First-principles data

Rb2PdHgI6 in I4/mmm, #139
functional: LDA
electron band mass: 0.40 mₑ

Li4Ag4SO3 in Imm2, #44
functional: PBEsol
electron band mass: 0.50 mₑ

HfZr2O6 in C2
functional: WC
electron band mass: 1.00 mₑ

spinel ZnSc2S4
functional: PBEsol
electron band mass: 0.24 mₑ

ordered InSe0.5S0.5 in P-3m1, #164
functional: r2SCAN
electron band mass: 0.14 mₑ

zinc blende gallium nitride
functional: PBEsol
electron band mass: 0.16 mₑ
observed: electron mass = 0.15 m_e (zincblende)

Mg2HfGeO6 in Cm, #8
functional: PBE
electron band mass: 0.38 mₑ

ordered Ba0.25Sr0.75SnO3 in Im-3m, #229
functional: PBEsol
electron band mass: 0.18 mₑ

ordered LiTa0.5Nb0.5O3 in R-3, #148
functional: r2SCAN
electron band mass: 0.65 mₑ

ordered Ta0.5Nb0.5VO5 in Pm, #6
functional: PBEsol
electron band mass: 1.43 mₑ

CaCdI4 in P2/m, #10, two-dimensional crystal, 3 layers
functional: PBE+D3(BJ)
electron band mass: 0.47 mₑ

ordered AgAl0.5In0.5Cl4 in P-1, #2
functional: PBE
electron band mass: 0.58 mₑ

HfSSe in C2/m, #12, two-dimensional crystal, 1 layer
functional: GLLB-SC
electron band mass: 0.38 mₑ

YLuNi2Sb2 in P-4m2, #115
functional: r2SCAN
electron band mass: 0.72 mₑ

β-zirconium nitride chloride, two-dimensional crystal, 2 layers
functional: LDA
electron band mass: 0.58 mₑ

ordered Cs0.75Rb0.25GaS2 in C2, #5
functional: PBE+D3
electron band mass: 0.32 mₑ

Zn3Hg3S4Se2 in P1
functional: PBE
remark: doubtful: the gap is so narrow that the bands may be inverted
electron band mass: 0.04 mₑ

Y2Sc4AlInN8 in P-1
functional: PBE
electron band mass: 0.35 mₑ

Sn3SSe5 in P31m, #157
functional: r²SCAN+D3(BJ)
electron band mass: 0.35 mₑ

beta-quartz silica
functional: r²SCAN+D3(BJ)
electron band mass: 0.53 mₑ
observed: SiO2 (amorphous): electron mass = 0.5 m_e (film, tunnelling effective mass, thermally grown thin oxide, Fowler-Nordheim tunnelling)

Sn2Ge2S3Te in Pm, sheet, 2 layers
functional: rev-vdW-DF2
remark: doubtful: the gap is so narrow that the bands may be inverted
electron band mass: 0.23 mₑ

Na2CrO4 (sodium chromate) in Cmcm, #63
functional: PBEsol
remark: doubtful
electron band mass: 3.91 mₑ

Ga3AsPN in P21
functional: LDA
electron band mass: 0.11 mₑ

WMoS3Se in Pm, sheet, 2 layers
functional: LDA
remark: doubtful
electron band mass: 0.49 mₑ